With B1WC, we obtain for InB₃N₄ [Amm2, no. 38] (+1.5% (010) biaxial strain, out-of-plane dimension fixed) a computed band gap of 1.9 eV.
Calculations on Zn₂ScPd₃ [P4/mmm, no. 123] with BEEF-vdW yield a density of states within about 0.2 eV of the Fermi level of 0.329 states/eV per atom.
With DFT-PBEsol, we obtain for ordered GaP₀.₂Sb₀.₈ [I-4, no. 82] (3 GPa) a shear modulus (Hill average) of 36.07 GPa, a Young's modulus (Hill average) of 92.53 GPa, an elastic constant C11 of 111.6 GPa, an elastic constant C12 of 46.48 GPa and an elastic constant C13 of 54.39 GPa.
Calculations on Be2Hf [P6/mmm] (+2.25% uniaxial strain along [11-20], other dimensions held) with DFT-HSE06 yield a density of states within about 0.2 eV of the Fermi level of 0.388 states/eV per atom, a mean Fermi velocity of 6.972 10⁵ m/s, an energy relative to the unstrained cell of 5.556 meV/atom and a uniaxial stress, positive in tension of 5.910 GPa.